Computed values

We ran r2SCAN on P trapped at a vacancy of Ti in TiAl [P4/mmm] (P next to 7 Ti and 5 Al, one Al atom moved from its own site to a site of Ti, including the vacancy's formation, P taken from P2 gas, removed Ti referred to the pure element) (remark: not checked against measurements; run without spin, though r2SCAN would give the crystal moments) and found that its E_sol (no ZPE) is -1.32 eV and its E_sol (with ZPE) is -1.31 eV.
We ran transition-state theory on r2SCAN+rVV10 on the etch step *ReCl2 + *Cl → ReCl3(g) (the Re is an adatom, and takes Cl from the terrace) on Re(0001) with a terrace Cl coverage of 5.7 nm⁻² (cell area 1.05 nm²) (remark: not checked against measurements; the products lie above the transition state) and found that its log10(k [s⁻¹]) of the activated step at 25 °C is -4.5, its log10(k [s⁻¹]) of the activated step at 250 °C is 2.9 and its log10(k [s⁻¹]) of the activated step at 600 °C is 6.8.
We ran r2SCAN on an In atom (bonded to 6 O at 2.11 to 2.34 Å) in amorphous InGaZnO_x (In/Ga/Zn molar ratio 2/2/1) (melt-quench model no. 7, without defects) (remark: such values missed their lab check, which had only other elements; a learned potential made the glass) and found that its ¹¹⁵In quadrupolar coupling constant C_Q is 146 MHz and its quadrupolar asymmetry is 0.49.
We ran ωB97M-V/SMD//B3LYP-D4 on the second transition state in the aqueous cleavage of the Si-Si bond of SiH2(OH)-Si(OH)3 (a cluster model of silicon) by F⁻ (3 further explicit waters, etchant at 1 mol/L, associative path; at this point: Si-Si breaks) and found that its Wiberg bond order between the central Si and the leaving Si is 0.24, its IAO charge on the central Si atom is 1.36 e and its IAO-derived partial atomic charge on the Si being displaced is 0.91 e.
When the reaction CH2CC* → CHCC* + H* on Si-terminated tetragonal MoSi2(112) is calculated with optB88-vdW//rev-vdW-DF2 (remark: not checked against measurements), the reaction energy at infinite separation of the adsorbed species is -0.43 eV.
When initially clean, siloxane-capped alpha-quartz SiO2(0001) after adsorption of 4.9 × 10¹⁴ HF molecules/cm² (cell area 1.44 nm²) is calculated with r2SCAN+rVV10 (remark: a rebuilt layer, which a real surface needn't reach), the avg. Bader partial charge prior to modification, surface Si binding 1 added F is 3.35 e, the mean net atomic charge (Bader) after modification, surface Si with 1 added F neighbours is 3.36 e, the average backbond length to O before the modification for surface Si bound to 1 of the added F (intact backbonds only) is 1.606 Å and the mean bond distance from surface Si carrying 1 added F to its back-bonded O neighbors, intact bonds, after modification is 1.612 Å.
When Zr incorporated on the In sublattice in ZB indium arsenide (chemical potentials referenced to the elemental phases) is calculated with HSE06 (remark: a hybrid suits this metal reservoir poorly; not checked against measurements), the midgap formation energy is -0.57 eV, the ground-state defect charge for EF − EV = Eg/2 is 1 e and the formation energy in the +1 charge state with the Fermi level at the valence band maximum is -0.78 eV.
We ran r2SCAN+rVV10 on the reaction Si-N + HCl → Si-Cl + H-N of one molecule with one Si-N bond in a-SiOCN (11 at.% H, Si40O40N18C10H14 supercell) (at one 1.75 Å bond picked for a low product, with the attacked Si bonded to 2 O and 2 N, and the leaving N to 3 Si at angles of 125° and 126° to the bond, in the product) (remark: the glass is a bond-switching model) and found that its net atomic charge on the attacked Si (Bader) is 3.15 e, its Bader charge on the leaving N atom is -1.99 e, its QTAIM charge of the molecule's Cl atom is -0.75 e and its Bader charge on the transferred H atom is 0.46 e.
When a polar-face SiO2/4H-SiC structure with one C atom near the interface replaced by Si (within the 4H-SiC layer, 3.8 Å from its Si-polar (0001) face adjoining SiO2 at interface 1, site bonded to 4 Si) is calculated with TASK (remark: one site in one model; the same calculation in HSE06 missed its lab check), the effective correlation energy U_eff at charge state +1 is 0.44 eV.
When SiH3OH* → SiH2OH* + H* on Mo(110) is calculated with rev-vdW-DF2 (remark: it probably has a faster way to split), the silicon-hydrogen distance in the activated complex (bond being broken) is 1.90 Å, the rigid-slab imaginary frequency at the first-order saddle point, given as a positive number is 305 cm⁻¹, the net QTAIM charge on the adsorbate in the transition state is -0.68 e and the zero-point energy correction to the forward activation energy is 0.01 eV.
We ran r2SCAN+rVV10 on the band of the Ge-H stretch of GeH2 bonded to two Si (the higher in wavenumber of 2 such; one mode per cell) at the reacting site before the step H* + H* → H2(g) (with both atoms from the first of two neighbouring top atoms that aren't dimerised (SiH-H and GeH-H); each site atom also has an outer H) on hydrogen-terminated Si(001) 2×1 surface (simulation cell of 2.4 nm²) (remark: not checked against measurements; this method's intensities are noisy on Si and Ge, and weak ones by twofold or more) and found that its integrated IR absorption intensity per cell, polarised along the surface normal is 9.4 km/mol.
We ran r2SCAN ΔSCF on r2SCAN+rVV10 geometries on a surface O atom (bonded to Ru, and to C of the adsorbate; 1.0 Å above the adsorbate-free surface's top heavy atom) beside intact adsorbed 1,3-dimethylimidazol-2-ylidene on (2×2)-O/Ru(0001) (0.25 ML, hcp hollow) (adsorbed at an areal density of 0.99/nm²) (remark: its lab check passed, but had no case like this; a bond of the surface opens) and found that its Fermi-referenced O 1s XPS binding energy calibrated to a single measured peak is 531.52 eV.
When a Ga atom (neighbours O at 1.82, 1.86 and 1.90 Å; nearest metal Ga at 2.94 Å; 4.78 Å from the defect) with the most spin in its sphere at an O vacancy holding one H (charge 0; as H on metal; the missing O was bonded to 3 Ga; nearest metals Ga at 1.8 Å, Ga at 1.8 Å, Ga at 1.9 Å, Ga at 3.1 Å and Ga at 3.7 Å) in Ga2O3 (amorphous) is calculated with HSE06 on r2SCAN geometries (remark: a learned potential made the glass; this form is never the stable one in HSE06), the s-orbital spin population in the atom's PAW sphere is 0.129 electrons, the p spin population ρp inside the atom's PAW sphere is 0.123 electrons and the atomic d spin population ρd within the PAW radius is 0.010 electrons.
We ran PBEsol ΔSCF on r2SCAN+rVV10 geometries on an F atom (bonded to C; F-C 1.35 Å; one of 3 alike) of intact adsorbed hexafluoroacetylacetone (enol) on clean (001) face of TiSi2 in the C54 structure (adsorbed at an areal density of 0.64/nm²) (remark: its lab check passed, but had no case like this; the thin slab distorts; the surface is metastable, as it has a lower form) and found that its Fermi-referenced F 1s XPS binding energy calibrated to a single measured peak is 688.01 eV.
When a vacancy on the Si sublattice in hafnon (hafnium silicate) (μ_tot(q = +1) = 3 μB, μ_tot(q = 0) = 2 μB) is calculated with HSE06 (remark: the same atoms are lower as another defect; the spin is unsure), the total mass-weighted distortion ΔQ (+1/0) is 3.54 amu^½ Å and the maximum atomic displacement between charge states +1 and 0 is 0.18 Å.
When the reaction BH3(g) → BH2* + H* (dissociative adsorption; BH2 goes to the Sb atom and H to the Si atom) at the two atoms of one dimer (bare Si and bare Sb) on bare Si(001)-2×1 surface (surface supercell of 2.36 nm²) is calculated with rev-vdW-DF2//r2SCAN+rVV10 (remark: r2SCAN+rVV10 missed its lab check on barriers; a higher saddle may lie on the way), the TS energy vs. separated reactants is -0.59 eV.
When the reaction [C5HF6O2]* + RuO4 → [C5HF6O2]O2RuO2* at a full inhibitor layer of hexafluoroacetylacetone (enol) (bound by Hhfac + NH2* → C5HO2F6* + NH3; 1.7 per nm²), less one molecule per cell, on amorphous Si3N4 surface with 4.3 NH2 nm⁻² and 4.3 NH nm⁻² (supercell area 1.16 nm², p_gas = 10 Pa) is calculated with transition-state theory on optB88-vdW//r2SCAN+rVV10 (remark: not checked against measurements; its edge-sharing tetrahedra may be unusually reactive; one patch of a glass that a learned potential made; the slab has a lower form; with estimated vibrations), the activation energy of the reaction from the adsorbed state, from the local Arrhenius slope at 250 °C is 0.75 eV, the decadic logarithm of the rate coefficient in s⁻¹ for reaction out of the adsorbed state at 250 °C is 4.7, the log10 of the backward rate constant (s⁻¹) at 250 °C is 2.4 and the log10 of the gross forward rate per site in s⁻¹ at 250 °C, not corrected for the reverse reaction is 0.7.
We ran DLPNO-CCSD(T)/CBS//B3LYP-D4 plus ωB97M-V/SMD solvation on the aqueous cleavage of the Si-Cl bond of Si(OSiH3)(OH)2-Cl (a cluster model of SiO2 with leftover Cl) by HF (associative pathway, 3 additional explicit waters, etchant concentration 1 mol/L) (remark: this method missed its lab check) and found that its ΔG of the reactant complex vs. separated reactants (25 °C) is 28.6 kJ mol⁻¹, its Gibbs activation energy ΔG‡ of TS1 measured from the separate reactants (2 H transfers with formation of the Si-F bond, 25 °C) is 54.0 kJ mol⁻¹, its Gibbs energy of the addition intermediate at 25 °C measured from the isolated reactants is 22.2 kJ mol⁻¹, its Gibbs energy of the Si–Cl cleavage transition state (TS2) at 25 °C measured from the reactants at infinite separation is 23.3 kJ mol⁻¹ and its Gibbs free energy of the product complex relative to the separated reactants at 25 °C is -26.8 kJ mol⁻¹.
We ran r2SCAN on a Ga atom (bonded to 4 O; 4.00 Å from the defect) at an O vacancy (charge 0; the missing O was bonded to 2 In and 2 Zn; nearest metals Zn at 1.5 Å, Zn at 1.9 Å, In at 1.9 Å, In at 2.4 Å and Ga at 3.5 Å) in amorphous InGaZnO4 (cooled at 270 K/ps) (remark: such values missed their lab check; a learned potential made the glass) and found that its ⁷¹Ga quadrupolar coupling constant C_Q is -17.5 MHz and its quadrupolar asymmetry is 0.68.
When the addition MoO2I2(g) + N2H4(g) → MoO(NH2NH)(OH)I2(g) is calculated with r2SCAN-D4//ωB97X-D3(BJ) (remark: not checked against measurements), the H(TS) − H(separated reactants) at 298 K on the singlet (S = 0) surface is 37.5 kJ mol⁻¹.
When V_N near the Al2O3/Al0.25Ga0.75N(0001) interface (1.5 Å into the Al0.25Ga0.75N from interface 1, the Ga face, (0001), of Al0.25Ga0.75N against Al2O3, at a site bonded to 1 Al + 3 Ga, Fermi level at the VBM of Al0.25Ga0.75N, against N2 molecules) is calculated with r2SCAN (remark: one site in one model; the defect moves or rebonds away from this site; not checked against measurements), the ΔEf, charge state +1 is 1.05 eV.
We ran scalar-relativistic r2SCAN on an isolated pair of neutral P and Rh atoms (lowest electronic state found, spin-unrestricted) and found that its 2M_S at R = 0.2 Å is 0.00, its 2M_S at R = 0.25 Å is 0.00, its 2M_S at R = 0.3 Å is 0.00, its 2M_S at R = 0.35 Å is 2, its 2M_S at R = 0.4 Å is 2 and its 2M_S at R = 0.45 Å is 2.
We ran HSE06 on V_O in amorphous In-Zn-O (In:Zn = 5:1 at. ratio) (number of atoms: 174, sample index: 6, Fermi level: CBM, reference: ½O2) (remark: a learned potential made the glass; not checked against measurements) and found that its ΔEf(min) + ΔEm(long-range) for charge state +2 is 2.53 eV.
When the transfer of one oxygen atom from adsorbed MoOCl4 to the Mo/N-terminated β-Mo2N(001) surface to leave adsorbed MoCl4 is calculated with RPBE//rev-vdW-DF2 (remark: it probably has a faster way to split), the Ea from the adsorbed reactant is 1.56 eV and the apparent activation barrier, referenced to the gas-phase reactant is -2.78 eV.
When an In atom (bonded to 5 O at 2.06 to 2.30 Å) in indium gallium oxide (amorphous, 1 In per 1 Ga) (melt-quench model no. 2, without defects) is calculated with HSE06 on r2SCAN geometries (remark: such values missed their lab check, which had only other elements; a learned potential made the glass), the ¹¹⁵In quadrupolar coupling constant C_Q is -326 MHz.
When one Ar atom in amorphous phase of Al2O3 (static, min.-energy site, 1 cell, d(center–nearest atom) = 2.48 Å in pristine glass, min. contact d(Ar···O) = 2.66 Å) is calculated with r2SCAN+rVV10 (remark: a learned potential made the glass; bonds of the glass change; counted from a lower form of the glass), the q_Bader(Ar) is -0.05 e, the maximum atomic displacement of the glass is 1.36 Å and the deformation energy of the glass is 0.26 eV.
When SiMe3(OMe) adsorbed on bare RuO2(110) (coverage 0.85 per nm², reacted: split into SiC3H9 (on O) and CH3O (on Ru), 1 Si-O bond opened) is calculated with rev-vdW-DF2 (remark: the same calculation in r2SCAN+rVV10 missed its lab check; other products may be lower), the E_ads for reactive adsorption from the gas phase (negative if exothermic) is -2.18 eV.
When Fe incorporated on the Ti sublattice in anatase titanium dioxide (charge +2, spin 2, about Cs symmetry, nucleus: Ti with 6 O at 1.89 to 2.03 Å, 3.02 Å from the atom with the most spin) is calculated with HSE06 (remark: hardly checked against measurements for such a metal; a lower, rearranged state exists), the ⁴⁷Ti Fermi contact term a_iso is -1.39 MHz and the ⁴⁷Ti anisotropic hyperfine coupling b (A∥ = a + 2b) is -0.23 MHz.
When an ordered alloy with C substituting for 1 of 8 Ga atoms in gallium arsenide [F-43m] (electrically neutral F-43m cell of Ga7CAs8, tensile test along [111], fully relaxed apart from the imposed strain) is calculated with RPBE (remark: not checked against measurements; the functionals may not fail in the same way; earlier instabilities weren't tested), the ideal tensile strength change (σ_alloy − σ_host)/σ_host is -51.6 %.
We ran PBEsol on HfRhSn [P-62c] (r2SCAN structure) and found that its mean Fermi velocity vF is 2.62 ×10⁵ m/s.
When a single adatom of Mo on Ta(110) with one quarter of its top-layer sites taken by Cu is calculated with transition-state theory on PBEsol with r2SCAN+rVV10's prefactor (remark: not checked against measurements; the added element's arrangement is assumed; the prefactor is assumed, and may be tenfold off), the exchange rate per path with a surface atom at 25 °C is 1000 s⁻¹, the exchange rate per path with a surface atom at 100 °C is 93000 s⁻¹, the exchange rate per path with a surface atom at 250 °C is 1.6e+07 s⁻¹ and the exchange rate per path with a surface atom at 400 °C is 2.7e+08 s⁻¹.
When Ta_Al-V_Al pair in tantalum trialuminide [I4/mmm] (D0₂₂ phase) is calculated with PBEsol (remark: not checked against measurements), the complex binding energy (Al vacancy and Ta on Al's site, positive means attraction) is 0.27 eV.